DFT results

Q: What does DFT (PBE) give for N substituting for B (site 3 of 3) in NbW3B4 in Amm2 (1 in 12)?
A: The lattice constant a is 6.174 Å, the lattice constant b is 3.167 Å, the lattice constant c is 8.842 Å, the mean distance from the doped site to its 2 nearest neighbours is 2.026 Å and the change in volume per atom is 1.105 %.

Q: What does LDA (VWN) give for NaLi3I4 in Pm-3m (remark: doubtful: it includes the strain energy of another functional's geometry)?
A: The energy of mixing from NaI and LiI in the Fm-3m structure is 21.39 meV/atom.

Q: What does DFT (PBE) give for a sheet of BN in Fmm2 (1 layer)?
A: The ionization potential is 5.82 eV.

Q: What does DFT-LDA give for a neutral sulfur antisite on the tin site (site 1 of 2) in SnSSe in R3m, rhombohedral (vs. pure elements, 24 atoms/cell)?
A: The defect formation energy is 1.96 eV.

Q: What does DFT (PBE) give for SiGe in P3m1, trigonal?
A: The energy of formation is 0.02 eV per atom.

Task: estimate the DFT-LDA result for a neutral germanium self-interstitial in Ge7Si3 in Cm, monoclinic (silicon-rich, 30 atoms/cell) (remark: doubtful: it includes the strain energy of another functional's geometry).
Answer: defect formation energy 3.16 eV

Task: estimate the DFT (PBE) result for the (110) surface of chalcopyrite AgGaSe2 in I-42d (8.4 Å film).
Answer: electron affinity 4.19 eV

Task: estimate the PET-MAD-S 1.6 (machine-learned potential) result for BeGeAs2 in R3m, rhombohedral.
Answer: bulk modulus 67 GPa

Q: What does vdW-DF give for ZnSnTe2 in P4/mmm, tetragonal (remark: doubtful)?
A: The density of states within about 0.4 eV of the Fermi level is 0.273 states/eV per atom.

Q: What does PET-OMat-S (machine-learned potential) give for the (100) surface of W2Mo in C2/m (4.8 Å film)?
A: The surface energy is 3.55 J/m².

Q: What does DFT-LDA give for chlorine on the nitrogen site (next to 2 Hf and 4 Zr) in HfZr3N4 in Imm2, orthorhombic (dopant: Cl, 25%)?
A: The density of states within about 0.4 eV of the Fermi level is 0.400 states/eV per atom.

Q: What does r2SCAN meta-GGA give for the AlBP2 (100) surface in C2/m, monoclinic (d_slab = 17.7 Å)?
A: The density of states within about 0.2 eV of the Fermi level is 0.180 states/eV per atom.

Q: What does SCAN give for CsKF2 in P4/mmm, tetragonal?
A: The theoretical band gap is 5.52 eV.

Task: estimate the DFT (PBEsol) result for HfZrC2 in Pmmn.
Answer: lattice constant a 3.282 Å, lattice constant b 4.640 Å, lattice constant c 6.563 Å, density 9.761 g/cm³, mean distance to the nearest neighbour 2.314 Å and shortest distance between two atoms 2.310 Å

Q: What does DFT (PBEsol) give for TiNbW2Al12 in I4/mmm, tetragonal?
A: The density of states within about 0.4 eV of the Fermi level is 0.325 states/eV per atom, the shear modulus (Hill average) is 98.60 GPa, the Young's modulus (Hill average) is 239.0 GPa, the highest zone-centre vibration of the computed cell is 408.8 cm⁻¹ and the energy of mixing from TiWAl6 and NbWAl6 in the P4/mmm structure is -4.683 meV/atom.

Q: What does DFT (PBEsol) give for O substituting for P (next to 3 Al and 1 Ga) in GaAlP2 in P3m1 (1 in 18)?
A: The lattice constant a is 3.801 Å, the lattice constant c is 6.345 Å, the mean distance from the doped site to its 4 nearest neighbours is 2.187 Å and the change in volume per atom is -2.256 %.

Q: What does PBE+rVV10L give for the AlCu (10-10) surface in R-3m, rhombohedral (d_slab = 5.6 Å)?
A: The density of states within about 0.2 eV of the Fermi level is 0.340 states/eV per atom.

Task: estimate the r2SCAN meta-GGA result for SnSi5C6 in P3m1, trigonal (remark: doubtful: it includes the strain energy of another functional's geometry).
Answer: energy of formation -0.05 eV per atom

Q: What does SevenNet-l3i5 (machine-learned potential) give for Hf3Zr2C5 in R-3m, rhombohedral?
A: The elastic constant C44 is 172.3 GPa and the Poisson's ratio (Hill average) is 0.216.

Task: estimate the rev-vdW-DF2 result for a two-dimensional (2D) nanosheet of Ga2TeS in R3m, rhombohedral (N = 4 layers) (remark: doubtful).
Answer: work function 5.69 eV

Task: estimate the DFT-LDA result for lead on the sodium site in NaIO2F2 in Cmcm, orthorhombic (1 out of 4) (remark: doubtful: it includes the strain energy of another functional's geometry).
Answer: substitution energy 2.41 eV

Q: What does DFT (PBEsol) give for the (10-10) surface of InVC2 in P63mc (5.9 Å film)?
A: The electron affinity is 4.66 eV.

Task: estimate the DFT-LDA result for the (111) surface of NiSi2 in Fm-3m (9.3 Å film).
Answer: density of states within about 0.2 eV of the Fermi level 0.319 states/eV per atom

Q: What does PBE+D3(BJ) give for In4SbAsP2 in P-42m (remark: doubtful)?
A: The elastic Debye temperature is 218.0 K.